We ran LDA on a sheet of Sb2Se3 (space group Pnma) (2 layers) and found that its EA is 4.45 eV. Measurements on Sb2Se3 (Pnma) find an electron affinity of 4.15 eV.

We ran LDA on ordered W0.5Mo0.5SSe (space group Cm) (remark: doubtful) and found that its m_e* is 0.55 m_e.

We ran PET-OMat-S (machine-learned potential) on a neutral Pd vacancy in PtPdSi2 (space group P21/m) (32-atom cell, from the pure elements) and found that its formation energy E_f is 1.75 eV.

We ran PET-OMAD-S (machine-learned potential) on SnHfTi2S8 (space group C222) and found that its V/N is 22.5 Å^3/atom.

When P substituting for Si in Si4GeC3 (space group P-43m) (6.25% P) is calculated with GGA-PBEsol, the DOS within ~0.4 eV of E_F is 0.060 states/eV per atom.

We ran GGA-PBEsol on TiCrSi2 (space group Imm2) and found that its transverse elastic wave velocity in the polycrystal is 4.120 km s⁻¹ and its Debye characteristic temperature from elastic data is 579.5 K.

When a (001)-cut slab of lead selenide (thickness ≈ 9 Å, Mg substituted for the outermost Pb) is calculated with SCAN, the calculated energy band gap is 0.82 eV.

We ran GGA-PBEsol on the (001) surface of Sc2Pt (space group Pnma) (8.3 Å film) and found that its DOS within ~0.4 eV of E_F is 1.069 states/eV per atom.

We ran GGA-PBEsol on Al3SrLiP4 (space group P-43m) and found that its harmonic mean of the directional hole effective masses is 1.232 m_e.

When a (101)-oriented Pb2Pd surface (space group I4/mcm) (6.7 Å thin film) is calculated with r²SCAN, the calculated energy band gap is 0.00 eV. Experimentally, bulk Pb2Pd (C16, I4/mcm) has a band gap of 0 eV (a metal, no gap).

When a (11-20)-oriented SnBeAs2 surface (space group R3m) (7.9 Å thin film) is calculated with LDA, the EA is 4.81 eV.

We ran GGA-PBE on an oxygen dopant on a chlorine site (site 3 of 3) in Mn2Rb3Cl7 (space group I4/mmm) (14.3% O substitution) and found that its calculated ε(lowest unoccupied) − ε(highest occupied) is 0.000 eV and its calculated width of the largest electronic gap close to E_F is 0.307 eV.